Computed values

a-InGaZnO₄ (cooling rate 270 K/ps), O atom (of a hydroxyl; neighbours Zn at 1.97 Å (which has 4 O), Zn at 2.06 Å (4 O), Ga at 2.10 Å (5 O); H at 0.984 Å; 0.98 Å from the defect) at interstitial H (charge +1; as a hydroxyl; nearest metals Zn at 2.3 Å, Zn at 2.5 Å, Ga at 2.7 Å, Ga at 3.0 Å and In at 3.0 Å), broadening = 1 eV, energy calibrated to expt. ZnO peak by r²SCAN with a full core hole (remark: such values missed their lab check; a learned potential made the glass) -> rising-edge energy at 0.25 Mb in the O K-edge absorption spectrum 533.88 eV, O K-edge XAS intensity-weighted average energy (IWAE, 528–548 eV) 539.55 eV, O K-edge XANES peak energy (peak 1 of 2) 536.6 eV, O K-edge XAS peak position (peak 2 of 2) 539.1 eV